| crystal | case | theory | remark | result |
|---|---|---|---|---|
| HBr(ads) → Br(ads) + H(ads) on Mo(321) with 7.2 Br atoms per nm² preadsorbed | simulation cell of 1.11 nm² in the surface plane | harmonic transition-state theory on optB88-vdW//rev-vdW-DF2 | the same calculation in rev-vdW-DF2 missed its lab check on clean surfaces' barriers; the saddle is mainly another motion than the bond's breaking | log₁₀ of the forward rate constant kf (s⁻¹) at 200 °C 11.8; log₁₀ of the forward rate constant kf (s⁻¹) at 300 °C 12.0; log₁₀ of the forward rate constant kf (s⁻¹) at 400 °C 12.2; log10 of the reverse rate coefficient in s⁻¹ per surface site at 300 °C, for unit coverages of the reacting species -5.3 |
| the reaction OCCH2CC(O)O* → CCH2CC(O)O* + O* on Ir(100) | - | harmonic transition-state theory on RPBE//rev-vdW-DF2 | - | log₁₀ of the forward rate constant kf (s⁻¹) at 200 °C -0.6; log₁₀ of the forward rate constant kf (s⁻¹) at 300 °C 1.6; log₁₀ of the forward rate constant kf (s⁻¹) at 400 °C 3.2; log10 of the reverse rate coefficient in s⁻¹ per surface site at 300 °C, for unit coverages of the reacting species 3.1 |
| dissociation step *Al(CH₃)Cl → *AlCl + *CH₃ on the (100) facet of Rh | - | harmonic transition-state theory on RPBE//rev-vdW-DF2 | the saddle is mainly another motion than the bond's breaking | log₁₀ of the forward rate constant kf (s⁻¹) at 200 °C 8.2; log₁₀ of the forward rate constant kf (s⁻¹) at 300 °C 8.8; log₁₀ of the forward rate constant kf (s⁻¹) at 400 °C 9.2; log10 of the reverse rate coefficient in s⁻¹ per surface site at 300 °C, for unit coverages of the reacting species 5.2 |
| the reaction HCOOH* → CHOH* + O* on Ru(0001) precovered with 5.9 Cl per nm² | 1.02 nm² cell | harmonic transition-state theory on r2SCAN+rVV10//rev-vdW-DF2 | the same calculation in rev-vdW-DF2 missed its lab check on clean surfaces' barriers | log₁₀ of the forward rate constant kf (s⁻¹) at 200 °C 1.2; log₁₀ of the forward rate constant kf (s⁻¹) at 300 °C 3.1; log₁₀ of the forward rate constant kf (s⁻¹) at 400 °C 4.4 |
| SiHCH₃* fragmentation step giving CH₃* + SiH* on a Ti₅Si₃(0001) slab with an Si/Ti mixed termination | - | harmonic transition-state theory on optB88-vdW//rev-vdW-DF2 | the same calculation in rev-vdW-DF2 missed its lab check on barriers; the program warned about an electronic state; the barrier may be too low, as DFT didn't follow the whole path | log₁₀ of the forward rate constant kf (s⁻¹) at 200 °C 3.3; log₁₀ of the forward rate constant kf (s⁻¹) at 300 °C 5.2; log₁₀ of the forward rate constant kf (s⁻¹) at 400 °C 6.5; log10 of the reverse rate coefficient in s⁻¹ per surface site at 300 °C, for unit coverages of the reacting species 1.0 |
| reaction Ru(Me-amd)2(CO)2* → Ru(Me-amd)(CO)2* + Me-amd* on Al-terminated RuAl(100) precovered with 2.5 CH3 per nm² | 1.61 nm² cell, Me-amd: N,N'-dimethylacetamidinate | harmonic transition-state theory on RPBE//rev-vdW-DF2 | the barrier may be far too high, as the path may not begin at the reactant's lowest pose; DFT didn't follow the whole path; may be too fast, as any rise to the separated fragments isn't counted | log₁₀ of the forward rate constant kf (s⁻¹) at 200 °C 8.2; log₁₀ of the forward rate constant kf (s⁻¹) at 300 °C 9.3; log₁₀ of the forward rate constant kf (s⁻¹) at 400 °C 10.1 |
| reaction Mo(CO)* → Mo* + CO* on Mo/Si-terminated tetragonal MoSi2(110) | - | harmonic transition-state theory on RPBE//rev-vdW-DF2 | - | log₁₀ of the forward rate constant kf (s⁻¹) at 200 °C 12.9; log₁₀ of the forward rate constant kf (s⁻¹) at 300 °C 12.9; log₁₀ of the forward rate constant kf (s⁻¹) at 400 °C 12.8; log10 of the reverse rate coefficient in s⁻¹ per surface site at 300 °C, for unit coverages of the reacting species 10.5 |
| reaction Al(iPr-amd)Cl2* → Al(iPr-amd)Cl* + Cl* on Al/Cu-terminated θ-CuAl2(101) | iPr-amd: N,N'-diisopropylacetamidinate | harmonic transition-state theory on rev-vdW-DF2 | this method missed its lab check on barriers | log₁₀ of the forward rate constant kf (s⁻¹) at 200 °C 11.9; log₁₀ of the forward rate constant kf (s⁻¹) at 300 °C 12.1; log₁₀ of the forward rate constant kf (s⁻¹) at 400 °C 12.2; log10 of the reverse rate coefficient in s⁻¹ per surface site at 300 °C, for unit coverages of the reacting species 8.9; log10 of the fraction of gas-phase collisions with the surface that lead to reaction at 300 °C 0.0 |
| the reaction B2* → 2 B* on Co/Si-terminated CoSi(100) | - | harmonic transition-state theory on RPBE//rev-vdW-DF2 | the surface itself rearranges; the saddle has no imaginary mode on a rigid slab | log₁₀ of the forward rate constant kf (s⁻¹) at 200 °C -6.4; log₁₀ of the forward rate constant kf (s⁻¹) at 300 °C -2.9; log₁₀ of the forward rate constant kf (s⁻¹) at 400 °C -0.5 |
| Al(C₂H₅)F* → AlF* + C₂H₅* on aluminum-terminated D0₂₃-phase ZrAl₃(110) | - | harmonic transition-state theory on rev-vdW-DF2 | this method missed its lab check on barriers | log₁₀ of the forward rate constant kf (s⁻¹) at 200 °C 7.8; log₁₀ of the forward rate constant kf (s⁻¹) at 300 °C 8.6; log₁₀ of the forward rate constant kf (s⁻¹) at 400 °C 9.3; log10 of the reverse rate coefficient in s⁻¹ per surface site at 300 °C, for unit coverages of the reacting species 12.5 |
| Al(CH₃)₂Cl* ⟶ Al(CH₃)Cl* + CH₃* on Al/Ni-terminated NiAl(110) with an iPr-amd areal density of 1.2 per nm² | 1.64 nm² cell, iPr-amd: N,N'-diisopropylacetamidinate | harmonic transition-state theory on optB88-vdW//rev-vdW-DF2 | the same calculation in rev-vdW-DF2 missed its lab check on clean surfaces' barriers; the barrier may be too high, as the path starts above the reactants' lowest state; the saddle has no imaginary mode on a rigid slab; may be too fast, as any rise to the separated fragments isn't counted | log₁₀ of the forward rate constant kf (s⁻¹) at 200 °C 7.2; log₁₀ of the forward rate constant kf (s⁻¹) at 300 °C 8.1; log₁₀ of the forward rate constant kf (s⁻¹) at 400 °C 8.8; log10(reaction probability per collision from the gas) at 300 °C, site blocking by the layer ignored -2.0 |
| transfer of the cyclic ligand from Mo(cyclo[CCHCHCHCHCH])* to the Si-terminated Mo₅Si₃(110) surface, leaving a bare Mo adatom | - | harmonic transition-state theory on RPBE//rev-vdW-DF2 | DFT didn't follow the whole path; the saddle is mainly another motion than the bond's breaking | log₁₀ of the forward rate constant kf (s⁻¹) at 200 °C -8.8; log₁₀ of the forward rate constant kf (s⁻¹) at 300 °C -4.8; log₁₀ of the forward rate constant kf (s⁻¹) at 400 °C -2.1; log10 of the reverse rate coefficient in s⁻¹ per surface site at 300 °C, for unit coverages of the reacting species 3.3 |